First-principles data

PBEsol run on monoclinic Al2Se3 (space group No. 8) (remark: doubtful: it relaxed to a cell whose proportions differ from the given one's by over 8%) finished: hole effective mass (harmonic mean over directions) = 0.853 m₀
r²SCAN+SOC run on orthorhombic Ba2F5 (space group No. 72), Se substituting for F (Se_{F}) (site 2 of 3), 1 in 20 finished: substitution energy = -3.48 eV
OFR2 run on triclinic C2CsGaO6 (space group No. 2) finished: theoretical bandgap = 3.87 eV
r2SCAN run on Sr2Ag2Ge (space group C2/c) finished: electronic density of states near the Fermi level (within about 0.2 eV) = 0.190 states/eV per atom
LDA run on CoAl12 (space group Im-3), (001) surface, 7.4 Å film (remark: doubtful: the k-mesh, or the interpolation on it, may be too coarse) finished: electronic density of states near the Fermi level (within about 0.2 eV) = 0.503 states/eV per atom
PBEsol run on Pd2PtTe6, (11-20) thin film, about 10 Å thick ({10-10} on the underlying hexagonal axes) finished: E_vac − EF = 4.90 eV
rev-vdW-DF2 run on TaSn3TeS5Se2 (space group Pm) finished: formation enthalpy = -0.51 eV/atom
HSE06 run on orthorhombic F7GaRbSc (space group No. 38) (remark: doubtful) finished: hole effective mass (harmonic mean over directions) = 7.754 m₀
r2SCAN run on RbLiBr2 (space group P4/nmm), (100) surface, 10.0 Å film finished: ionization potential (IP) = 6.52 eV
r2SCAN run on HfZrCoAs, (100) film, about 10 Å thick (on the ordered crystal's own axes), with Sb for the outermost As finished: electronic density of states near the Fermi level (within about 0.2 eV) = 0.714 states/eV per atom
HSE06 run on trigonal F6GaNaSr (space group No. 149), neutral vacancy on the F sublattice (V_{F}), 27-atom cell finished: theoretical widest gap in the density of states around EF = 5.041 eV, theoretical E_LUMO − E_HOMO = 1.688 eV, total spin moment per cell = 1 Bohr magnetons, maximum spin magnetic moment on a single atom = 0.149 Bohr magnetons
HSE06 run on CsK2AsO4 (space group I-42m) finished: theoretical bandgap = 5.24 eV